K2BaMnV2O8 (P-3m1), +1% biaxial strain in the (11-20) plane by PBEsol -> largest spin moment on one atom 3.965 μB, energy relative to the unstrained cell 0.954 meV/atom, mean in-plane stress, positive in tension 1.334 GPa
Ba2LaTaO6 (R-3), at 6 gigapascals by rSCAN -> electron effective mass 0.85 electron masses
K2NiF4-type La2NiO4, uniaxially strained by +4.5% along [001] by PBEsol+SOC (remark: not the ground state) -> calculated band gap 0.00 eV; vs experiment: unstrained La2NiO4 (K2NiF4 type, I4/mmm): band gap = 4.0 eV
Cu2Se3 (R-3m) by PBEsol+DMFT -> largest lasting moment of a d shell in the paramagnet 0.017 μB, largest instantaneous moment of a d shell 0.490 μB, mass enhancement of the quasiparticles 1.009
PtInSi (P4/nmm) by PBEsol -> volume 18.5 Å³ per atom
AlB6P7 (R3) by TASK -> hole mass (harmonic mean over directions) 0.255 m_e
Ag4CuCl5 (R3m), ε_biax = +1.6% in the (0001) plane by PBEsol -> volume 23.8 Å³ per atom
NiO (R-3m), uniaxially strained by +1.5% along [1-100], zero transverse strain by TM -> magnetic moment 0.00 μB per atom
Tl2SnF2Cl4 (C2/m), +1% biaxial strain in the (001) plane by HSE06 -> calculated smallest direct gap 4.505 eV
LaOs2Zn2C (P4/mmm) by PBEsol -> formation energy -0.16 eV per atom
Zn4Cu3 (I4/mmm), uniaxially strained by +1.5% along [110] by PBEsol -> density of states within about 0.2 eV of the Fermi level 0.226 states/eV per atom, energy relative to the unstrained cell 1.421 meV/atom, uniaxial stress, positive in tension 2.408 GPa
C24H20O4 (P21/c), at 4 gigapascals by HSE06+D3(BJ) -> calculated smallest direct gap 0.685 eV